Calculated properties

With HSE06 ΔSCF on r2SCAN geometries, we obtain for an O atom (of a hydroxyl; neighbours Zn at 1.90 Å (which has 4 O), Zn at 1.95 Å (4 O), Zn at 2.03 Å (5 O); H at 1.032 Å; 1.03 Å from the defect) at interstitial H (charge +1; as a hydroxyl; nearest metals Zn at 2.3 Å, Zn at 2.4 Å, Zn at 2.5 Å, Ga at 2.6 Å and In at 2.9 Å) in melt-quenched amorphous InGaZnO₄ (quench rate 3 K/ps) (remark: a learned potential made the glass; includes a lasting rearrangement of the glass; without the cell's charged background, about 0.2 eV higher per unit of positive charge) a XPS chemical shift ΔEb of the O 1s level relative to its mean in the defect-free film of 1.07 eV.